Calculated properties

- aqueous [Zn(NO3)(OH)(H2O)3], square pyramidal, singlet, ligand bound by 1 O; ligand, in any protonation state: nitrate: B3LYP-D4/C-PCM with 12 explicit outer waters mean bond length from Zn to the ligand's O 2.156 Å, mean bond length from Zn to hydroxide 1.958 Å, mean bond length from Zn to water 2.110 Å, number of hydrogen bonds donated to the outer waters 7, number of hydrogen bonds accepted from the outer waters 5
- [Zn(SO3)(H2O)5] species in an aqueous medium, octahedral, singlet, ligand bound by 1 O; ligand, in any protonation state: sulfite: B3LYP-D4/C-PCM with 12 explicit outer waters mean bond length from Zn to the ligand's O 2.114 Å, mean bond length from Zn to water 2.150 Å, number of hydrogen bonds donated to the outer waters 8, number of hydrogen bonds accepted from the outer waters 7